DFT results

transition-state theory on r2SCAN+rVV10 run on amorphous ZnSnO3 network, reaction Sn-O + NH3 → Sn-NH2 + H-O of one molecule with one Sn-O bond, for cleavage of one typical Sn–O bond of length 2.04 Å, Sn center bound to 6 O, departing O bound to 2 Sn and 1 Zn, angles at O of 127° and 128° to the bond (remark: not checked against measurements; a learned potential made the glass; other bonds change too; the search is unsure in glasses with a metal; rough, as the saddle's unstable mode wasn't resolved; includes a lasting rearrangement of the glass; a higher saddle may lie on the way; no tunnelling or back reaction) finished: common logarithm of the rate per bond in s⁻¹ at sorption equilibrium with 1 bar of gas at 400 °C = -13.7, common logarithm of the rate per bond in s⁻¹ at sorption equilibrium with 1 bar of gas at 900 °C = -5.9
transition-state theory on r2SCAN+rVV10 run on amorphous LaAlO3 network, reaction Al-O + H2O → Al-OH + H-O of one molecule with one Al-O bond, at one 1.71 Å bond chosen for a low-energy saddle point, where the Al under attack has 4 O neighbours and the leaving O has 1 Al and 2 La, its other bonds lying at 128° and 130° to this one (remark: not checked against measurements; a learned potential made the glass; other bonds change too; may be several orders of magnitude too high; the search is unsure in glasses with a metal; rough, as the saddle's unstable mode wasn't resolved; the attacked bond doesn't fully break; includes a lasting rearrangement of the glass; no tunnelling or back reaction) finished: common logarithm of the rate per bond in s⁻¹ at sorption equilibrium with 1 bar of gas at 25 °C = 3.1
transition-state theory on r2SCAN+rVV10 run on amorphous InGaZnO4 network, reaction Ga-O + CH3OH → Ga-OCH3 + H-O of one molecule with one Ga-O bond, breaking one 1.84 Å bond picked to give a low-energy product, where the target Ga has 4 bonds to O and the outgoing O has 2 to Ga and 1 to Zn, the breaking one meeting the others at 111° and 123° (remark: not checked against measurements; a learned potential made the glass; other bonds change too; may be several orders of magnitude too high; the search is unsure in glasses with a metal; rough, as the saddle's unstable mode wasn't resolved; no tunnelling or back reaction) finished: common logarithm of the rate per bond in s⁻¹ at sorption equilibrium with 1 bar of gas at 25 °C = -16.9
transition-state theory on r2SCAN+rVV10 run on silicon-rich hydrogenated amorphous silicon nitride (SiN:H) with 13% H (modelled as Si52N56H16), reaction Si-H + NH3 → Si-NH2 + H2 of one molecule with one Si-H bond, at one 1.48 Å bond picked as typical, with the attacked Si bonded to H at 1.48, N at 1.75, N at 1.77 and Si at 2.41 Å, and the leaving H to 1 Si (remark: not checked against measurements; the glass is a bond-switching model; other bonds change too; no tunnelling or back reaction) finished: common logarithm of the rate per bond in s⁻¹ at sorption equilibrium with 1 bar of gas at 400 °C = -6.1, common logarithm of the rate per bond in s⁻¹ at sorption equilibrium with 1 bar of gas at 900 °C = -1.2